{"compound": "ilmenite CdSnO3", "space_group": "R-3", "method": "G0W0 from r2SCAN", "complexity factor of the holes by G0W0": 7.6, "hole mass by G0W0, in the lightest direction [mₑ]": 1.93, "hole mass by G0W0, in the heaviest direction [mₑ]": 5.03, "assured complexity factor of the holes by G0W0": 4.9, "assured density-of-states mass of the holes by G0W0 [mₑ]": 8.70}
{"compound": "CaF2", "space_group": "Fm-3m", "method": "G0W0 from r2SCAN", "complexity factor of the holes by G0W0": 7.7, "hole mass by G0W0, in the lightest direction [mₑ]": 2.00, "hole mass by G0W0, in the heaviest direction [mₑ]": 2.00, "assured complexity factor of the holes by G0W0": 7.4, "assured density-of-states mass of the holes by G0W0 [mₑ]": 6.71}
{"compound": "Ag2GaBS4", "space_group": "I-4", "method": "G0W0 from r2SCAN", "complexity factor of the holes by G0W0": 2.8, "hole mass by G0W0, in the lightest direction [mₑ]": 0.83, "hole mass by G0W0, in the heaviest direction [mₑ]": 1.85, "assured complexity factor of the holes by G0W0": 2.8, "assured density-of-states mass of the holes by G0W0 [mₑ]": 2.02}
{"compound": "Ga₄GeSb₂Te", "space_group": "I4̄2m, No. 121", "method": "G0W0 from r2SCAN", "complexity factor of the holes by G0W0": 1.0, "hole mass by G0W0, in the lightest direction [mₑ]": 0.28, "hole mass by G0W0, in the heaviest direction [mₑ]": 0.32, "assured complexity factor of the holes by G0W0": 1.0, "assured density-of-states mass of the holes by G0W0 [mₑ]": 0.28}
{"compound": "Bi2TiO5", "space_group": "Cmc21", "method": "G0W0 from r2SCAN", "complexity factor of the holes by G0W0": 1.2, "hole mass by G0W0, in the lightest direction [mₑ]": 0.76, "hole mass by G0W0, in the heaviest direction [mₑ]": 5.42, "assured complexity factor of the holes by G0W0": 1.2, "assured density-of-states mass of the holes by G0W0 [mₑ]": 1.62}
{"compound": "CaAg₂SnS₄", "space_group": "I4̄2m, No. 121", "method": "G0W0 from r2SCAN", "complexity factor of the holes by G0W0": 2.5, "hole mass by G0W0, in the lightest direction [mₑ]": 0.95, "hole mass by G0W0, in the heaviest direction [mₑ]": 1.14, "assured complexity factor of the holes by G0W0": 1.0, "assured density-of-states mass of the holes by G0W0 [mₑ]": 1.17}
{"compound": "AgGaGeSe₄", "space_group": "I4̄, No. 82", "method": "G0W0 from r2SCAN", "complexity factor of the holes by G0W0": 2.3, "hole mass by G0W0, in the lightest direction [mₑ]": 1.06, "hole mass by G0W0, in the heaviest direction [mₑ]": 1.49, "assured complexity factor of the holes by G0W0": 1.2, "assured density-of-states mass of the holes by G0W0 [mₑ]": 1.22}
{"compound": "In₃GaP₄", "space_group": "P4̄3m, No. 215", "method": "G0W0 from r2SCAN", "complexity factor of the holes by G0W0": 2.2, "hole mass by G0W0, in the lightest direction [mₑ]": 0.57, "hole mass by G0W0, in the heaviest direction [mₑ]": 0.57, "assured complexity factor of the holes by G0W0": 2.2, "assured density-of-states mass of the holes by G0W0 [mₑ]": 0.96}